{"formula": "complex of one oxygen vacancy and 2 hydrogen atoms near the a-HfO2/a-In2O3 interface", "case": "z = 5.4 Å into amorphous HfO2, with z = 0 at interface 1", "xc": "HSE06", "remark": "one site in one model; a nearby site is lower; a lower state of another sort isn't counted; a lower structure may be missing; the passivant doesn't stay bonded at the defect; not checked against measurements", "ΔE_pass relative to H2 molecules, EF at mid-gap of a-In2O3 (negative = exothermic) [eV]": -3.73}
{"formula": "N_O+H near the a-SiO2/a-InGaZnO4 interface (model 2)", "case": "z = 1.8 Å into amorphous SiO2, with z = 0 at interface 1", "xc": "HISS", "remark": "one site in one model; not checked against measurements", "ΔE_pass relative to H2 molecules, EF at mid-gap of a-InGaZnO4 (negative = exothermic) [eV]": -2.78}
{"formula": "•C≡Si3 center with H added close to the SiO2/4H-SiC{0001} interface", "case": "d = 0.9 Å into 4H-SiC, interface 2: SiO2/C-face 4H-SiC(000-1)", "xc": "HISS", "remark": "one site in one model; a lower structure may be missing; the same calculation in HSE06 missed its lab check", "ΔE_pass (molecular H2 reference, EF at 4H-SiC midgap, negative if exothermic) [eV]": -2.21}
{"formula": "complex of one indium vacancy and 3 hydrogen atoms near the a-HfO2/a-In3GaZn2O8 interface", "case": "z = 3.2 Å into amorphous In3GaZn2O8, with z = 0 at interface 1", "xc": "HISS", "remark": "one site in one model; includes a wider rearrangement of the stack; not checked against measurements", "ΔE_pass relative to H2 molecules, EF at mid-gap of a-In3GaZn2O8 (negative = exothermic) [eV]": -6.93}
{"formula": "Si_Ga-H complex near the a-Al2O3/a-InGaZnO4 interface", "case": "z = 2.1 Å into amorphous InGaZnO4, with z = 0 at interface 1", "xc": "r²SCAN", "remark": "one site in one model; not checked against measurements", "ΔE_pass relative to H2 molecules, EF at mid-gap of a-InGaZnO4 (negative = exothermic) [eV]": -2.08}
{"formula": "complex of one oxygen vacancy and 2 hydrogen atoms near the a-Al2O3/a-In3GaZn2O8 interface", "case": "z = 0.4 Å into amorphous In3GaZn2O8, with z = 0 at interface 1", "xc": "HSE06", "remark": "one site in one model; a lower structure may be missing; the passivant doesn't stay bonded at the defect; not checked against measurements", "ΔE_pass relative to H2 molecules, EF at mid-gap of a-In3GaZn2O8 (negative = exothermic) [eV]": -3.12}
{"formula": "Hf on Ga's site with added H near the interface of amorphous Al2O3 on amorphous InGa3Zn2O8", "case": "2.2 Å into the amorphous InGa3Zn2O8 from interface 1", "xc": "r²SCAN", "remark": "one site in one model; not checked against measurements", "ΔE_pass relative to H2 molecules, EF at mid-gap of a-InGa3Zn2O8 (negative = exothermic) [eV]": -1.46}
{"formula": "an As dangling bond (backed by two Ga) with added H near the interface of Al2O3 on As-terminated GaAs(001)", "case": "0.7 Å into the GaAs from interface 1, the upper As-terminated (001) face of GaAs against Al2O3", "xc": "HISS", "remark": "one site in one model; a lower structure may be missing; not checked against measurements", "ΔE_rxn for passivation at EF = (EC + EV)/2 of GaAs (molecular H2 reservoir, negative = exothermic) [eV]": -0.25}